## thermal ALD of Pt on Pt(111) with a Pt(CH3)3Cp half-cycle then a H2O2 half-cycle, doses: 10 Pa for 2 s then 100 Pa for 10 s, with 5 s purges
a mean-field microkinetic model on optB88-vdW//rev-vdW-DF2 (worse than guessing on published processes) results
remark: this model missed its lab check; the precursor already loosens a ligand as it lands; the model has no sink for the precursor's carbon, so any that stays limits growth; saturation is unsure, as dense layers rebuild the surface
lowest temperature of the ALD window (scanned from 50 to 400 °C): 150 °C

## Ru(Me-amd)2(CO)2/O2 thermal ALD process for Ru on Ru(10-15), doses: 10 Pa for 2 s then 100 Pa for 10 s, with 5 s purges, Me-amd: N,N'-dimethylacetamidinate
a mean-field microkinetic model on optB88-vdW//rev-vdW-DF2 (worse than guessing on published processes) results
remark: this model missed its lab check; every site acts as a step edge in the model; the precursor already loosens a ligand as it lands; the model has no sink for the precursor's carbon, so any that stays limits growth; saturation is unsure, as dense layers rebuild the surface; near this end, growth that counts as self-limited may still rise with the dose
lowest temperature of the ALD window (scanned from 50 to 400 °C): 250 °C

## thermal ALD of Ni on Ni(111) from Ni(acac)2, then O2, then NH3, doses: 10 Pa for 2 s then 100 Pa for 10 s then 100 Pa for 10 s, with 5 s purges, acac: acetylacetonate
a mean-field microkinetic model on r2SCAN+rVV10//rev-vdW-DF2 (worse than guessing on published processes) results
remark: this model missed its lab check; the model has no sink for the precursor's carbon, so any that stays limits growth; saturation is unsure, as dense layers rebuild the surface
lowest temperature of the ALD window (scanned from 50 to 400 °C): 200 °C